[transition-state theory on ωB97M-V//r2SCAN+rVV10] amorphous Si3N4, surface groups: 4.3 NH2/nm² + 4.3 NH/nm², reaction N-H* + Si(nBu)(OH)3 → N-Si(nBu)(OH)2* + H2O (Si(nBu)(OH)3 = butyltrihydroxysilane), supercell area 1.16 nm², p_gas = 10 Pa (remark: r2SCAN+rVV10 missed its lab check on sticking probabilities; its edge-sharing tetrahedra may be unusually reactive; one patch of a glass that a learned potential made; the slab has a lower form; with estimated vibrations): log10(k/s⁻¹) from the adsorbed state at 250 °C = -3.3